According to rev-vdW-DF2//r2SCAN+rVV10, the etch step (*Si)GeH(OH)2 + HF(g) → *SiH + GeHF(OH)2(g) (HF breaking the last Ge-Si back bond) on Si(111), with one H on each top Si atom (1.15 nm² cell) (remark: not checked against measurements) has an adsorption energy of the reactant in the initial state, negative when bound of -0.51 eV, an E_rxn, isolated reactants to isolated products of -0.17 eV, a reaction energy from the separated reactants to the adsorbed products, before desorption of -0.39 eV and a product desorption energy of 0.22 eV.

According to ωB97M-V//r2SCAN+rVV10 with a CCSD(T) cluster correction, the etch step (*NH)(*O)2SiF + HCl(g) → (*O)2SiClF···*NH2 (HCl adding across the Si-N back bond; NH in place of one of the site's O neighbours) on hydroxylated α-cristobalite SiO2(101) with 4.9 single silanols per nm² (surface area of 1.63 nm² per cell) (remark: not checked against measurements) has an adsorption energy of the reactant in the initial state, negative when bound of -0.31 eV and a reaction energy from the separated reactants to the product of 0.44 eV.